EV93 gives a (0001) thin film of calcium (Ca) (about 13 Å thick, with La for the outermost Ca) a DOS within ~0.2 eV of E_F of 2.420 states/eV per atom.
HSE gives substitutional Mg on the Li site in LiCdPSe4 [I-4, #82] (1 in 5) (remark: doubtful: it includes the strain energy of another functional's geometry) an energy of substitution of 1.38 eV.
GGA-PBEsol predicts that cubic Sc2O3 [Ia-3] has a ΔE_f of -3.65 eV/atom. In experiments on it, the formation enthalpy is -3.9523 eV/atom (298 K).
r²SCAN gives the (100) surface of GaAlP2 [C2/m] (6.4 Å film) an E_vac − E_CBM of 3.11 eV.
GGA-PBEsol predicts that Ti3C2O [C2/m, #12] has a mean atomic volume of 9.8 Å³/atom.
mBEEF predicts that a neutral Sb-on-Pd antisite (site 1 of 3) in Sr2Pd4As3Sb [P-4m2, #115] (30-atom cell, from the pure elements) (remark: doubtful: it includes the strain energy of another functional's geometry) has a formation energy of 1.52 eV.
r²SCAN+rVV10 gives substitutional Bi on the Sn site in SrSnGe [P3m1, #156] (1 in 9) (remark: doubtful) an energy of substitution of 0.66 eV.
HSE gives the (101) surface of Tl2SeI4 [I4/mmm] (11.7 Å film) an E_vac − E_CBM of 3.64 eV.
optB88-vdW gives a neutral missing Sr atom (8-fold site) in Sr3IrO6 [P21/c, #14] (40-atom cell) (remark: not the ground state; doubtful: the moment doesn't fit the electron count, so bands are partly filled on this k-mesh) a total magnetization of the cell of 9.843 Bohr magnetons and a highest spin moment of any atom of 1.373 Bohr magnetons.
GGA-PBEsol gives Sc4RhCu2Ga [R-3m, #166] a bulk modulus B_0 of 106 GPa.
HSE predicts that a neutral missing Al atom (site 6 of 9) in Ni2Ag2Cu2Al9 [P3m1, #156] (45-atom cell, from the pure elements) (remark: doubtful: it includes the strain energy of another functional's geometry) has a formation energy of 1.50 eV.
HSE predicts that an ultrathin sheet of chromium selenide bromide (CrSeBr) [P3m1, #156] (2 layers) has a calculated band-gap energy of 1.90 eV.
r²SCAN predicts that substitutional Al on the Ge site in Ti2GeO6 [C2/c, #15] (1 in 4) has a calculated maximum gap around the Fermi energy of 4.069 eV and a calculated highest occupied to lowest unoccupied eigenvalue gap of 0.000 eV.
HSE06+D3 gives an ultrathin sheet of Sn4GeS5Se5 [Cm, #8] (2 layers) (remark: doubtful) an E_vac − E_CBM of 5.54 eV.
HSE12s predicts that CsAu2P(010) surface [Cmcm, #63] (14.4 Å film) has a valence band maximum below the vacuum level of 3.46 eV.
r²SCAN gives Ta substituting for Hf (site 2 of 2) in HfTiN2 [P-3m1] (11.1% Ta) a lattice parameter a of 3.101 Å, a cell parameter along the c axis of 15.14 Å, a doped-site bond distance d_avg, averaged over the 6 nearest neighbours of 2.258 Å and a relative change in volume per atom of -0.398 %.